{"formula": "indium zinc oxide (amorphous, 1 In per 2 Zn)", "case": "Zn atom (bonded to 3 O; to 4 O without the defect; 3.34 Å from the defect) at an O vacancy (charge +2; the missing O was bonded to 4 Zn; nearest metals Zn at 2.0 Å, Zn at 2.4 Å, Zn at 2.8 Å, Zn at 2.8 Å and Zn at 3.1 Å)", "xc": "DFT-r2SCAN", "remark": "not checked against measurements; a learned potential made the glass; includes a lasting rearrangement of the glass; without the cell's charged background, about 0.2 eV higher per unit of positive charge; with the core hole its sign may differ", "initial-state Zn 1s binding-energy shift (relative to its element's mean in the defect-free film) [eV]": 0.65, "initial-state Zn 1s binding-energy shift (relative to the same atom without the defect) [eV]": 0.71}
{"formula": "gallium zinc oxide (amorphous, 1 Ga per 1 Zn)", "case": "Zn atom (neighbours O at 1.94, 1.95 and 2.13 Å; H at 1.64 Å; nearest metal Ga at 2.99 Å; 1.64 Å from the defect) at interstitial H (charge -1; as H on metal; nearest metals Zn at 1.6 Å, Zn at 1.6 Å, Ga at 2.7 Å, Ga at 3.0 Å and Ga at 3.4 Å)", "xc": "DFT-r2SCAN", "remark": "not checked against measurements; a learned potential made the glass; usually not the lowest form at this charge; includes a lasting rearrangement of the glass; without the cell's charged background, about 0.2 eV higher per unit of positive charge; with the core hole its sign may differ", "initial-state Zn 1s binding-energy shift (relative to its element's mean in the defect-free film) [eV]": 0.51, "initial-state Zn 1s binding-energy shift (relative to the same atom without the defect) [eV]": 0.38}
{"formula": "gallium zinc oxide (amorphous, 1 Ga per 5 Zn)", "case": "Zn atom (neighbours O at 1.86, 1.95, 1.96 and 2.10 Å; nearest metal Zn at 2.62 Å; 2.49 Å from the defect) at interstitial H (charge +1; as a hydroxyl; nearest metals Zn at 2.4 Å, Zn at 2.5 Å, Zn at 2.6 Å, Zn at 2.8 Å and Zn at 2.8 Å)", "xc": "DFT-r2SCAN", "remark": "not checked against measurements; a learned potential made the glass; without the cell's charged background, about 0.2 eV higher per unit of positive charge; with the core hole its sign may differ", "initial-state Zn 1s binding-energy shift (relative to its element's mean in the defect-free film) [eV]": -0.26, "initial-state Zn 1s binding-energy shift (relative to the same atom without the defect) [eV]": 0.29}
{"formula": "amorphous In-Ga-Zn-O (In:Ga:Zn = 2:1:2)", "case": "Zn atom (bonded to 4 O; 3.11 Å from the defect) at an O vacancy holding two H (charge +2; as one H on metal and a hydroxyl; the missing O was bonded to 1 In, 1 Ga and 1 Zn; nearest metals Ga at 1.7 Å, In at 2.3 Å, Zn at 2.4 Å, In at 3.3 Å and Zn at 3.4 Å)", "xc": "DFT-r2SCAN", "remark": "not checked against measurements; a learned potential made the glass; without the cell's charged background, about 0.2 eV higher per unit of positive charge; with the core hole its sign may differ", "initial-state Zn 1s binding-energy shift (relative to its element's mean in the defect-free film) [eV]": 0.17, "initial-state Zn 1s binding-energy shift (relative to the same atom without the defect) [eV]": 0.05}
{"formula": "amorphous In-Ga-Zn oxide (In:Ga:Zn = 3:2:1)", "case": "Zn atom (bonded to 4 O; 3.82 Å from the defect) at an O vacancy (charge 0; the missing O was bonded to 1 In, 1 Ga and 1 Zn; nearest metals Zn at 1.5 Å, Ga at 1.7 Å, In at 2.5 Å, In at 3.1 Å and Ga at 3.4 Å)", "xc": "DFT-r2SCAN", "remark": "not checked against measurements; a learned potential made the glass; with the core hole its sign may differ", "initial-state Zn 1s binding-energy shift (relative to its element's mean in the defect-free film) [eV]": 0.11, "initial-state Zn 1s binding-energy shift (relative to the same atom without the defect) [eV]": -0.02}
{"formula": "amorphous In-Ga-Zn-O (In:Ga:Zn = 1:1:4)", "case": "Zn atom (bonded to 3 O; to 4 O without the defect; 1.82 Å from the defect) at an O vacancy (charge 0; the missing O was bonded to 4 Zn; nearest metals Zn at 1.6 Å, Zn at 1.7 Å, Zn at 1.8 Å, Zn at 1.8 Å and Ga at 3.5 Å)", "xc": "DFT-r2SCAN", "remark": "not checked against measurements; a learned potential made the glass; with the core hole its sign may differ", "initial-state Zn 1s binding-energy shift (relative to its element's mean in the defect-free film) [eV]": 0.96, "initial-state Zn 1s binding-energy shift (relative to the same atom without the defect) [eV]": 1.01}
{"formula": "indium zinc oxide (amorphous, 2 In per 1 Zn)", "case": "Zn atom (bonded to 4 O; to 5 O without the defect; 3.98 Å from the defect) at interstitial H (charge -1; as a hydroxyl; nearest metals In at 2.4 Å, In at 2.7 Å, In at 2.7 Å, In at 3.3 Å and In at 3.4 Å)", "xc": "DFT-r2SCAN", "remark": "not checked against measurements; a learned potential made the glass; it may ionize in a larger cell; metals trap two of the electrons, and in HSE06 such forms are almost never as stable as charge +1; without the cell's charged background, about 0.2 eV higher per unit of positive charge; with the core hole its sign may differ", "initial-state Zn 1s binding-energy shift (relative to its element's mean in the defect-free film) [eV]": 0.69, "initial-state Zn 1s binding-energy shift (relative to the same atom without the defect) [eV]": 0.53}
{"formula": "a-InGaZnO4 obtained at a quenching rate of 270 K ps⁻¹", "case": "Zn atom (bonded to 3 O; to 5 O without the defect; 2.27 Å from the defect) at an O vacancy with one H 4.0 Å away (charge +1; as H on metal; the missing O was bonded to 1 In and 2 Zn; the metals nearest to the vacant site are Zn at 1.8 Å, In at 2.2 Å, Zn at 2.3 Å, In at 2.8 Å and Ga at 3.1 Å)", "xc": "DFT-r2SCAN", "remark": "not checked against measurements; a learned potential made the glass; includes a lasting rearrangement of the glass; without the cell's charged background, about 0.2 eV higher per unit of positive charge; with the core hole its sign may differ", "initial-state Zn 1s binding-energy shift (relative to its element's mean in the defect-free film) [eV]": 0.75, "initial-state Zn 1s binding-energy shift (relative to the same atom without the defect) [eV]": 1.10}
{"formula": "amorphous In-Ga-Zn-O (In:Ga:Zn = 4:1:1)", "case": "Zn atom (bonded to 4 O; 3.94 Å from the defect) at an O vacancy (charge +2; the missing O was bonded to 2 In and 1 Ga; nearest metals In at 2.5 Å, Ga at 2.6 Å, In at 2.6 Å, In at 3.2 Å and In at 3.5 Å)", "xc": "DFT-r2SCAN", "remark": "not checked against measurements; a learned potential made the glass; without the cell's charged background, about 0.2 eV higher per unit of positive charge; with the core hole its sign may differ", "initial-state Zn 1s binding-energy shift (relative to its element's mean in the defect-free film) [eV]": -0.29, "initial-state Zn 1s binding-energy shift (relative to the same atom without the defect) [eV]": -0.18}
{"formula": "indium zinc oxide (amorphous, 1 In per 5 Zn)", "case": "Zn atom (bonded to 4 O; 3.69 Å from the defect) at an O vacancy (charge 0; the missing O was bonded to 1 In and 3 Zn; nearest metals Zn at 1.3 Å, Zn at 1.5 Å, Zn at 2.1 Å, In at 2.6 Å and In at 3.4 Å)", "xc": "DFT-r2SCAN", "remark": "not checked against measurements; a learned potential made the glass; includes a lasting rearrangement of the glass; with the core hole its sign may differ", "initial-state Zn 1s binding-energy shift (relative to its element's mean in the defect-free film) [eV]": 0.33, "initial-state Zn 1s binding-energy shift (relative to the same atom without the defect) [eV]": 0.24}
{"formula": "indium zinc oxide (amorphous, 5 In per 1 Zn)", "case": "Zn atom (bonded to 5 O; 2.94 Å from the defect) at an O vacancy holding one H (charge +1; as H on metal; the missing O was bonded to 3 In; nearest metals In at 2.0 Å, In at 2.3 Å, In at 2.3 Å, Zn at 3.0 Å and In at 3.4 Å)", "xc": "DFT-r2SCAN", "remark": "not checked against measurements; a learned potential made the glass; without the cell's charged background, about 0.2 eV higher per unit of positive charge; with the core hole its sign may differ", "initial-state Zn 1s binding-energy shift (relative to its element's mean in the defect-free film) [eV]": 0.04, "initial-state Zn 1s binding-energy shift (relative to the same atom without the defect) [eV]": 0.08}
{"formula": "amorphous In-Ga-Zn-O (In:Ga:Zn = 2:1:3)", "case": "Zn atom (bonded to 4 O; 3.03 Å from the defect) at an O vacancy holding two H (charge 0; as two H on metals; the missing O was bonded to 3 In and 1 Zn; nearest metals In at 2.0 Å, In at 2.1 Å, Zn at 2.5 Å, In at 2.6 Å and Zn at 3.2 Å)", "xc": "DFT-r2SCAN", "remark": "not checked against measurements; a learned potential made the glass; with the core hole its sign may differ", "initial-state Zn 1s binding-energy shift (relative to its element's mean in the defect-free film) [eV]": 0.26, "initial-state Zn 1s binding-energy shift (relative to the same atom without the defect) [eV]": 0.21}